Computed values

compound	symmetry	case	theory	intrinsic coherence length ξ_0 [nm]	relative width of the superconducting gap distribution on the Fermi surface in r2SCAN, with any spin-orbit coupling correction [%]	λ⟨ω²⟩ (r2SCAN, with any SOC correction) [meV²]
Hf2ZrTa4Nb8	I4/m, #87	spin-orbit: if heavy	Eliashberg theory (on r2SCAN's linear response, with PBEsol's spin-orbit correction)	10	17	286